Computed values

GaAl6P4As3 (Imm2), Si substituting for P (site 2 of 2), 1 in 8; DFT-PBEsol; substitution energy: 2.46 eV
Zn2AlNO2 (Cmc21), Cu substituting for Zn, 1 in 12; SevenNet-l3i5 (machine-learned potential); substitution energy: 2.05 eV
rhombohedral LaZrN2 (R-3m), carbon substitutional on nitrogen, 1 of 14 replaced; DFT (r2SCAN); substitution energy: 2.51 eV
rhombohedral YScAl2N4 (R3m), lead substitutional on yttrium, 1 of 4 replaced; MACE-MPA-0 (machine-learned potential); substitution energy: 5.00 eV
La3TiSb5 (P63/mcm), Hf substituting for Ti, 1 in 4; rev-vdW-DF2 (remark: doubtful: it includes the strain energy of another functional's geometry); substitution energy: -0.33 eV
tetragonal AgCu2GaS4 (I-42m), chlorine substitutional on sulfur, 1 of 16 replaced; MACE-MPA-0 (machine-learned potential); substitution energy: -0.96 eV
tetragonal Hf2Ge (I4/mcm), titanium substitutional on hafnium, 1 of 16 replaced; MS-B86bl (remark: doubtful: it includes the strain energy of another functional's geometry); substitution energy: 0.26 eV
tetragonal NbRu2Ni (P4/mmm), titanium substitutional on niobium, 1 of 8 replaced; PET-OMAD-S (machine-learned potential); substitution energy: -0.40 eV
L12 AuCu3 (Pm-3m), titanium substitutional on gold, 1 of 8 replaced; PET-MAD-S 1.6 (machine-learned potential); substitution energy: 0.00 eV
hexagonal Ni3In (P63/mmc), silicon substitutional on indium, 1 of 6 replaced; hybrid DFT (HSE06) (remark: doubtful: it includes the strain energy of another functional's geometry); substitution energy: -0.74 eV
tetragonal TaVMoRu (P4mm), titanium substitutional on molybdenum, 1 of 8 replaced; hybrid DFT (HSE06); substitution energy: 0.57 eV
tetragonal Mg14InSn (P4/mmm), silver substitutional on magnesium (site 2 of 5), 1 of 28 replaced; DFT-PBEsol; substitution energy: -0.35 eV
trigonal SrH12O6Cl2 (P321), bromine substitutional on chlorine, 1 of 4 replaced; DFT (r2SCAN); substitution energy: 0.39 eV
monoclinic Sc3AlO6 (C2/m), yttrium substitutional on scandium (5-fold site), 1 of 12 replaced; optPBE-vdW (remark: doubtful: it includes the strain energy of another functional's geometry); substitution energy: -0.52 eV
tetragonal Ru3CoAl4 (P4/mmm), nickel substitutional on cobalt, 1 of 4 replaced; PET-OMat-S (machine-learned potential); substitution energy: -0.32 eV
Ta3Sn (Pm-3n), Ge substituting for Sn, 1 in 8; DFT-PBEsol; substitution energy: -0.42 eV
Sn4AsSeS2 (P2/m), Br substituting for S (site 1 of 2), 1 in 8; DFT-PBEsol; substitution energy: -0.02 eV
rhombohedral Ir4Ni (R-3m), silver substitutional on nickel, 1 of 7 replaced; DFT (LDA) (remark: doubtful: it includes the strain energy of another functional's geometry); substitution energy: 0.91 eV
elemental ruthenium (Ru), substitutional yttrium, 1 of 36 replaced; DFT (r2SCAN); substitution energy: 1.51 eV
W3MoS5Te3 (P1), Sb substituting for S (site 4 of 5), 1 in 10; PET-MAD-S 1.6+D3(BJ) (machine-learned potential); substitution energy: 1.82 eV
2H-niobium(IV) selenide (P63/mmc), arsenic substitutional on selenium, 1 of 16 replaced; rVV10 (remark: doubtful: the cell isn't fully relaxed); substitution energy: 1.51 eV
tetragonal PdAgSn4 (P4/mmm), indium substitutional on tin, 1 of 16 replaced; hybrid DFT (HSE06) (remark: doubtful); substitution energy: -0.34 eV
trigonal InSiS3 (P-31m), aluminum substitutional on silicon, 1 of 6 replaced; DFT (LDA) (remark: doubtful: it includes the strain energy of another functional's geometry); substitution energy: 0.46 eV
RhIrAl4 (P4/mmm), Ru substituting for Rh, 1 in 4; DFT (LDA) (remark: doubtful: it includes the strain energy of another functional's geometry); substitution energy: 0.51 eV
Ge3Si2 (Imm2), Sn substituting for Si (site 2 of 4), 1 in 20; SOGGA (remark: doubtful: it includes the strain energy of another functional's geometry); substitution energy: 0.26 eV
monoclinic BeHg5Te6 (Cm), gallium substitutional on mercury (site 1 of 3), 1 of 15 replaced; SOGGA; substitution energy: 0.25 eV
orthorhombic Hf2Co5B4 (Fmmm), gold substitutional on cobalt (site 1 of 3), 1 of 15 replaced; DFT (r2SCAN); substitution energy: 2.68 eV
double perovskite Sr2CaWO6 (P21/c), sulfur substitutional on oxygen (site 1 of 3), 1 of 24 replaced; DFT (r2SCAN) (remark: doubtful: the cell isn't fully relaxed); substitution energy: 3.65 eV
BeHg3S4 (P1), Sb substituting for Hg (site 3 of 3), 1 in 12; rVV10 (remark: doubtful: it includes the strain energy of another functional's geometry); substitution energy: 0.58 eV
scheelite-type calcium molybdenum oxide (I41/a), lead substitutional on molybdenum, 1 of 8 replaced; DFT (LDA) (remark: doubtful: it includes the strain energy of another functional's geometry); substitution energy: 9.57 eV
epsilon-tantalum(III) nitride (P-62m), bismuth substitutional on tantalum (6-fold site), 1 of 18 replaced; hybrid DFT (HSE06) (remark: doubtful: it includes the strain energy of another functional's geometry); substitution energy: 8.21 eV
Ag2CdSiS3Se (Cm), Sb substituting for Se, 1 in 4; DFT (LDA) (remark: doubtful: it includes the strain energy of another functional's geometry); substitution energy: 1.67 eV